DFT results

CdTe, vacancy–H complex (V<sub>Te</sub>–H<sub>i</sub>), ground-state configuration in each charge state
functional: DFT-HSE06
remark: not checked against measurements
transition level above the valence band top at a hydrostatic volume change of -1.5% (+1/-1): 1.405 eV
transition level above the valence band top at -2% biaxial strain in the (001) plane in the most favourable orientation (+1/-1): 1.304 eV
transition level above the valence band top at -1% strain under uniaxial stress along [110] in the most favourable orientation (+1/-1): 1.427 eV

GaAs, Pd on the Ga site (PdGa), ground-state configuration in each charge state
functional: DFT-HSE06
remark: the spin is unsure
transition level above the valence band top at a hydrostatic volume change of -1.5% (0/-1): 0.606 eV
transition level above the valence band top at a hydrostatic volume change of +1.5% (0/-1): 0.606 eV
transition level above the valence band top at -2% biaxial strain in the (001) plane in the most favourable orientation (0/-1): 0.420 eV
transition level above the valence band top at +2% biaxial strain in the (001) plane in the most favourable orientation (0/-1): 0.398 eV
transition level above the valence band top at -1% strain under uniaxial stress along [110] in the most favourable orientation (0/-1): 0.524 eV
transition level above the valence band top at +1% strain under uniaxial stress along [110] in the most favourable orientation (0/-1): 0.515 eV

corundum (Al<sub>2</sub>O<sub>3</sub>), Mg–Zn complex (MgAl–ZnAl), ground-state configuration in each charge state
functional: DFT-HSE06
remark: the supercell may bias an open shell's anisotropy; its two charges lie on unlike sites or axes; not checked against measurements
transition level above the valence band top at a hydrostatic volume change of -1.5% (+1/0): 0.372 eV
transition level above the valence band top at a hydrostatic volume change of +1.5% (+1/0): 0.431 eV
transition level above the valence band top at -2% biaxial strain in the (001) plane (+1/0): 0.232 eV
transition level above the valence band top at +2% biaxial strain in the (001) plane (+1/0): 0.388 eV
transition level above the valence band top at -1% strain under uniaxial stress along [100] in the most favourable orientation (+1/0): 0.355 eV
transition level above the valence band top at +1% strain under uniaxial stress along [100] in the most favourable orientation (+1/0): 0.397 eV

Ge, Cd at a substitutional site (CdGe), ground-state configuration in each charge state
functional: DFT-HSE06
transition level above the valence band top at a hydrostatic volume change of -1.5% (-1/-2): 0.267 eV
transition level above the valence band top at a hydrostatic volume change of +1.5% (-1/-2): 0.248 eV
transition level above the valence band top at -2% biaxial strain in the (001) plane in the most favourable orientation (-1/-2): 0.239 eV
transition level above the valence band top at +2% biaxial strain in the (001) plane in the most favourable orientation (-1/-2): 0.133 eV
transition level above the valence band top at -1% strain under uniaxial stress along [110] in the most favourable orientation (-1/-2): 0.240 eV
transition level above the valence band top at +1% strain under uniaxial stress along [110] in the most favourable orientation (-1/-2): 0.233 eV